rev-vdW-DF2 run on the reaction Mo(CH2CHCH2)Cp(CO)2* → Mo(CH2CHCH2)Cp(CO)* + CO* on Mo(321) (remark: this method puts whole depositions too far uphill) finished: reaction energy (each species adsorbed separately) = -0.70 eV
rev-vdW-DF2 run on scission of surface-bound RhO(CH2CHCH2) into surface-bound RhO and CH2CHCH2 on Rh(211) (remark: this method puts whole depositions too far uphill) finished: reaction energy (each species adsorbed separately) = -0.41 eV